Simulation summary

CuAg₂Mg (I4/mmm) / DFT-PBEsol (remark: without LO-TO splitting) / ω_max(Γ): 270 cm^-1
Zn₃Au₂Sc₂ (C2/m) / DFT-PBEsol (remark: without LO-TO splitting) / ω_max(Γ): 228 cm^-1
ZnFe₈ (I4/mmm) / DFT-PBEsol (remark: without LO-TO splitting) / ω_max(Γ): 307 cm^-1
Sr2AlGeP (P21/m) / DFT-PBEsol (remark: without LO-TO splitting) / ω_max(Γ): 463 cm^-1
ZnCd₄Se₅ (R3m) / DFT-PBEsol (remark: without LO-TO splitting) / ω_max(Γ): 221 cm^-1
IrBaGeO₆ (P312) / MACE-MPA-0 (machine-learned potential) (remark: not the ground state; without LO-TO splitting) / ω_max(Γ): 645 cm^-1
Ir₄RuY₅ (P4/mmm) / MACE-MPA-0 (machine-learned potential) (remark: without LO-TO splitting) / ω_max(Γ): 196 cm^-1
Hf3RuCu2 (P4/mmm) / PET-OMAD-S (machine-learned potential) (remark: without LO-TO splitting) / ω_max(Γ): 163 cm^-1
NiPd₂Co₄ (R3m) / MACE-MPA-0 (machine-learned potential) (remark: without LO-TO splitting) / ω_max(Γ): 247 cm^-1
CoMn₅ (P-62m) / MEAM (force field) (remark: without LO-TO splitting) / ω_max(Γ): 240 cm^-1
VNiGe (P21/m) / DFT-PBEsol (remark: without LO-TO splitting) / ω_max(Γ): 323 cm^-1
CuNi₂Mn (I4/mmm) / DFT-PBEsol (remark: without LO-TO splitting) / ω_max(Γ): 281 cm^-1
BiSc₂O₂ (I4/mmm) / DFT-PBEsol (remark: without LO-TO splitting) / ω_max(Γ): 586 cm^-1
Co2NiAg (P4mm) / DFT-PBEsol (remark: without LO-TO splitting) / ω_max(Γ): 270 cm^-1
IrCs₃F₆ (C2/m) / DFT-PBEsol (remark: without LO-TO splitting) / ω_max(Γ): 532 cm^-1
Hf5Zn3 (P4/mmm) / MACE-MPA-0 (machine-learned potential) (remark: without LO-TO splitting) / ω_max(Γ): 155 cm^-1
Ga₂IrO₆ (Pnnm) / MACE-MPA-0 (machine-learned potential) (remark: without LO-TO splitting) / ω_max(Γ): 684 cm^-1
CaAuZn3 (I4mm) / DFT-PBEsol (remark: without LO-TO splitting) / ω_max(Γ): 203 cm^-1
ZnCo₂Hf₂ (Immm) / PET-OMat-S (machine-learned potential) (remark: without LO-TO splitting) / ω_max(Γ): 259 cm^-1
CoMn₃ (Fm-3m) / MEAM (force field) (remark: without LO-TO splitting) / ω_max(Γ): 206 cm^-1
Cd₅SSe₄ (I-4) / Stillinger-Weber (force field) (remark: without LO-TO splitting) / ω_max(Γ): 346 cm^-1
Sr₂SiO₄ (Fddd) / MACE-MPA-0 (machine-learned potential) (remark: without LO-TO splitting) / ω_max(Γ): 868 cm^-1
Mn₂LaGeSi (I4mm) / DFT-r2SCAN (remark: doubtful; without LO-TO splitting) / ω_max(Γ): 297 cm^-1
In₂Sc₆N (Fm-3m) / PET-MAD-S 1.6 (machine-learned potential) (remark: without LO-TO splitting) / ω_max(Γ): 465 cm^-1